Simulation summary

* otherwise clean Si0.5Ge0.5(001)-2×1 with its in-plane lattice constant fixed to that of Si (strain −2.0%), reaction BCl2* → BCl* + Cl* (decomposition of an adsorbed fragment; the group's Cl moves to a surface Si atom that is two bonds from its site, and its B atom bonds to a surface Ge atom that is two bonds from its site) at the two atoms of one dimer (Si-BCl2 and Si-Cl), in-plane supercell area 2.36 nm²: transition-state theory on HSE06-D3(BJ)//r²SCAN+rVV10 (remark: r2SCAN+rVV10 missed its lab check on barriers; a state with two lone dangling bonds may have a lower, spin-polarized form; one random arrangement of the alloy) log10 of the rate constant of crossing the barrier in s⁻¹ (from the start of the path, 400 °C) 6.7, log10 of the rate constant of crossing the barrier in s⁻¹ (from the start of the path, 600 °C) 8.1, log10 of the rate constant of crossing the barrier in s⁻¹ (from the start of the path, 800 °C) 8.9, log10 of the rate constant of crossing the barrier in s⁻¹ (from the start of the path, 1000 °C) 9.5